* Cr2NiSrO8 (space group R-3): r2SCAN+U bulk over shear modulus 1.72, longitudinal sound speed 5.10 km/s, transverse sound speed 2.92 km/s, mean sound speed 3.24 km/s, Debye temperature 418 K, minimum lattice thermal conductivity 1.1 W/(m K)
* CsZr2P3O12 (space group R-3c): r2SCAN bulk over shear modulus 2.14, longitudinal sound speed 7.06 km/s, transverse sound speed 3.79 km/s, mean sound speed 4.23 km/s, Debye temperature 511 K, minimum lattice thermal conductivity 1.3 W/(m K)
* AlMg2CuSe4 (space group I-42m): r2SCAN bulk over shear modulus 2.65, longitudinal sound speed 4.71 km/s, transverse sound speed 2.36 km/s, mean sound speed 2.65 km/s, Debye temperature 274 K, minimum lattice thermal conductivity 0.63 W/(m K)
* CoTi4N2 (space group Cmcm): r2SCAN (remark: metallic, and in good metals electrons carry most of the heat) bulk over shear modulus 1.56, longitudinal sound speed 8.41 km/s, transverse sound speed 4.95 km/s, mean sound speed 5.49 km/s, Debye temperature 719 K, minimum lattice thermal conductivity 2.0 W/(m K)
* Al4Au2Sr3 (space group C2/m): r2SCAN (remark: metallic, and in good metals electrons carry most of the heat) bulk over shear modulus 2.20, longitudinal sound speed 3.83 km/s, transverse sound speed 2.04 km/s, mean sound speed 2.28 km/s, Debye temperature 229 K, minimum lattice thermal conductivity 0.50 W/(m K)
* Ga3NiY2 (space group Pmm2): r2SCAN (remark: metallic, and in good metals electrons carry most of the heat) bulk over shear modulus 1.70, longitudinal sound speed 4.94 km/s, transverse sound speed 2.84 km/s, mean sound speed 3.15 km/s, Debye temperature 349 K, minimum lattice thermal conductivity 0.82 W/(m K)
* Nb3In2S6 (space group R32): r2SCAN+rVV10 (remark: metallic, and in good metals electrons carry most of the heat) bulk over shear modulus 1.26, longitudinal sound speed 3.94 km/s, transverse sound speed 2.45 km/s, mean sound speed 2.70 km/s, Debye temperature 289 K, minimum lattice thermal conductivity 0.64 W/(m K)
* Lu3Se4O12F (space group P6_3): r2SCAN bulk over shear modulus 1.83, longitudinal sound speed 3.92 km/s, transverse sound speed 2.21 km/s, mean sound speed 2.45 km/s, Debye temperature 296 K, minimum lattice thermal conductivity 0.76 W/(m K)
* OsO2 (space group P42/mnm): r2SCAN bulk over shear modulus 2.87, longitudinal sound speed 6.28 km/s, transverse sound speed 3.06 km/s, mean sound speed 3.44 km/s, Debye temperature 466 K, minimum lattice thermal conductivity 1.4 W/(m K)
* Ir6RhCo (space group P4/mmm): r2SCAN (remark: metallic, and in good metals electrons carry most of the heat) bulk over shear modulus 1.64, longitudinal sound speed 5.56 km/s, transverse sound speed 3.23 km/s, mean sound speed 3.58 km/s, Debye temperature 444 K, minimum lattice thermal conductivity 1.2 W/(m K)
* Sr2GaSnBi (space group Pmmn): r2SCAN+rVV10 (remark: metallic, and in good metals electrons carry most of the heat) bulk over shear modulus 2.14, longitudinal sound speed 3.16 km/s, transverse sound speed 1.70 km/s, mean sound speed 1.90 km/s, Debye temperature 176 K, minimum lattice thermal conductivity 0.36 W/(m K)
* InNi9La2 (space group Cmmm): r2SCAN (remark: metallic, and in good metals electrons carry most of the heat) bulk over shear modulus 2.41, longitudinal sound speed 4.96 km/s, transverse sound speed 2.56 km/s, mean sound speed 2.87 km/s, Debye temperature 347 K, minimum lattice thermal conductivity 0.93 W/(m K)
* RuNiHf2Sb2 (space group I-42d): r2SCAN bulk over shear modulus 1.94, longitudinal sound speed 4.83 km/s, transverse sound speed 2.67 km/s, mean sound speed 2.98 km/s, Debye temperature 328 K, minimum lattice thermal conductivity 0.78 W/(m K)
* C14H15O22S4Sc3 (space group P-1): r2SCAN+rVV10 bulk over shear modulus 1.70, longitudinal sound speed 5.03 km/s, transverse sound speed 2.89 km/s, mean sound speed 3.21 km/s, Debye temperature 436 K, minimum lattice thermal conductivity 1.3 W/(m K)
* Mn2MgF6 (space group R-3): r2SCAN+U bulk over shear modulus 1.31, longitudinal sound speed 3.51 km/s, transverse sound speed 2.16 km/s, mean sound speed 2.38 km/s, Debye temperature 287 K, minimum lattice thermal conductivity 0.71 W/(m K)
* Ni2DySi2 (space group I4/mmm): r2SCAN (remark: metallic, and in good metals electrons carry most of the heat) bulk over shear modulus 1.90, longitudinal sound speed 5.77 km/s, transverse sound speed 3.21 km/s, mean sound speed 3.58 km/s, Debye temperature 434 K, minimum lattice thermal conductivity 1.1 W/(m K)